DFT results

| Compound | Symmetry | System | Functional | Remark | Mean electron effective mass [electron masses] | experiment |
|---|---|---|---|---|---|---|
| 2H-WSe2 | P63/mmc | - | optB88-vdW | - | 0.55 | - |
| SnSiO$_{4}$ | #5 | - | DFT (LDA) | - | 0.59 | - |
| SnTi$_{3}$S$_{8}$ | #81 | - | BLYP | doubtful: it relaxed to a cell whose proportions differ from the given one's by over 8% | 2.66 | - |
| B1 lead(II) sulfide | - | - | GLLB-SC | - | 0.20 | electron mass = 0.1 m_e |
| BaCaZr$_{2}$O$_{6}$ | #123 | - | DFT-r2SCAN | - | 0.52 | - |
| tricadmium silicate | #129 | (001) plane strained biaxially by +1%, remaining dimensions unchanged | DFT-PBEsol | - | 0.23 | - |
| lanthanum lutetium oxide | #11 | - | DFT-PBEsol | - | 1.35 | - |
| KSc2AgS4 | P2/m | on the lattice of KSc2AgSe4 | DFT-PBE | doubtful | 0.64 | - |
| silver tetrafluoroaurate | #140 | - | PBE+D3(BJ) | - | 1.53 | - |
| GaAlN2 | P3m1 | -1.5% biaxial strain in the (0001) plane | PBE+D3(BJ) | - | 0.27 | - |
| Zn$_{2}$Ta$_{2}$O$_{7}$ | #12 | - | vdW-DF2 | - | 1.24 | - |
| zirconium germanate | #31 | (100)-plane biaxial strain: +3% | MS2 | - | 0.35 | - |